{"formula": "HfZr2Co3Zn3In3", "sg": "Imm2", "case": "+0.5% biaxial strain in the (001) plane", "xc": "PET-MAD-S 1.6 (machine-learned potential)", "average volume per atom [Å³ per atom]": 16.2}
{"formula": "chalcopyrite LiInS2", "xc": "DFT (PBEsol)", "K_0 [GPa]": 39}